Computed values

Q: What does HSE06 give for a (001) slab of TiSnS4 (titanium tin sulfide) (space group P21/c) (12.2 Å thin film)?
A: The theoretical band gap is 0.67 eV.

Task: estimate the PBEsol result for tungsten replacing niobium in NbNi5 intermetallic (space group F-43m) (substitution level 1/4).
Answer: energy of substitution 1.12 eV

Q: What does BEEF-vdW give for the (10-10) surface of In2S (space group P31m) (11.4 Å film) (remark: doubtful: it includes the strain energy of another functional's geometry)?
A: The surface energy per unit area is 0.28 J/m2.

Q: What does r2SCAN give for a (100) slab of RhPdAs (rhodium palladium arsenide) (space group P4/nmm) (9.6 Å thin film)?
A: The ⟨dNN⟩ is 2.409 Å, the vertical distance between the film's topmost and bottommost nuclei is 7.933 Å and the shortest interatomic contact is 2.380 Å.

Task: estimate the r2SCAN result for a neutral Ni vacancy (5-fold site) in Sr2CuNi3Sb4 (space group P-4m2) (30-atom cell).
Answer: average nearest-neighbor outward relaxation at the defect site 0.056 Å and largest displacement magnitude among host-lattice atoms 0.169 Å

Q: What does r2SCAN give for the (100) surface of Li2TlAsS4 (space group I-42m) (13.2 Å film)?
A: The valence band maximum below the vacuum level is 6.21 eV.

Q: What does HSE06 give for a (110) thin film of Rh8Pt intermetallic (approx. thickness: 11 Å, orientation: {100} (parent cubic basis), substitution: Co for outermost Rh)?
A: The theoretical band gap is 0.00 eV.

Task: estimate the r2SCAN result for antimony replacing arsenic in AsP3 (space group R3) (substitution level 1/18).
Answer: energy of substitution 0.20 eV